First-principles data

| Crystal | Symmetry | Functional | Remark | Result |
|---|---|---|---|---|
| C12H16B2Mg | P21/c | HSE06 | - | calculated smallest valence-to-conduction band separation at the same k-point 4.15 eV; calculated band gap including spin-orbit coupling 4.11 eV |
| Na4AlV3O8 | No. 12 | r²SCAN+U | Some of its fitted couplings may be false, so none of these values can be relied on | Curie point temperature 47 K; magnetic ordering temperature in the mean-field approximation 117 K; paramagnetic Curie–Weiss temperature -39 K; magnon band width 54 meV |
| MgCu3P2 | C2/m | r2SCAN | - | mean imaginary dielectric constant ε₂ due to interband transitions at wavelengths of 800 to 2500 nm 13 |
| LiTl2PuBr6 | P21/c | r²SCAN+U | - | minimum lithium–bromine bond distance d_min 2.74 Å; minimum plutonium–bromine bond distance d_min 2.87 Å; minimum thallium–bromine bond distance d_min 3.33 Å |
| MoFe2Ge3 | No. 26 | HSE06 | - | calculated bandgap energy 0.0 eV |
| MgZr2Ga2 | P4/mbm | r2SCAN | - | width of the hyperbolic frequency range 0.00 eV; mean imaginary dielectric constant ε₂ due to interband transitions at wavelengths of 800 to 2500 nm 36 |
| Ca2LaPt | No. 62 | r2SCAN | - | worst-axis resistivity scaling figure of merit ρ_0 × λ 47.3 ×10⁻¹⁶ Ω m²; transport spin polarization 2 % |
| SrIrO3 | R-3c | r2SCAN | - | total m_s (with SOC) 0.51 μB per formula unit |
| C14H11IN2S | No. 2 | r²SCAN+rVV10 | - | DOS effective mass m_d* of the conduction band 3.1 m_0; effective density of states in the conduction band at 300 K 1.4e+20 cm^-3; ΔE to next CB 0.35 eV; valence-band hole effective mass 3.2 m_0; m_dh* 3.2 m_0; N_V (300 K) 1.4e+20 cm^-3 |
| ordered RbNaSe0.5S0.5 | No. 99 | r²SCAN+rVV10 | - | in-plane electron effective mass m*_ab 0.29 m_0; conduction-band effective mass along c 0.28 m_0 |
| La3RhPt2Sn3 | No. 189 | r2SCAN | - | ΔE_f -1.1 eV atom⁻¹ |
| Mg4Pt3 | No. 166 | r2SCAN | - | unscreened intraband plasma energy 5.13 eV; minimum Drude plasma frequency over polarization directions 4.40 eV; lowest bulk plasmon energy 12.72 eV; plasmonic figure of merit −ε′/ε″ at 633 nm 0.60; solar absorptance of an opaque sample 31 %; luminous transmittance of a 10 nm thick film 26 % |
| Ti3Ni2Rh | P2/m | r2SCAN | - | 46 component of the elastic stiffness tensor in Voigt notation 0.4 GPa |
| PtGaO4 | No. 109 | r2SCAN | - | Pt 5d contribution to N(E_F) in states per eV per Pt atom 0.23; Ga 4s contribution to N(E_F) in states per eV per Ga atom 0.00; Ga 4p contribution to N(E_F) in states per eV per Ga atom 0.003; O 2p contribution to N(E_F) in states per eV per O atom 0.15 |
| BiSb | Pmma | r²SCAN+rVV10 | - | calculated bandgap energy 0.0 eV |
| SrSe2F10 | No. 15 | r²SCAN+rVV10 | - | m_dh* 8.0 m_0; N_V (300 K) 5.6e+20 cm^-3; energy separation between the two highest valence bands 0.00 eV |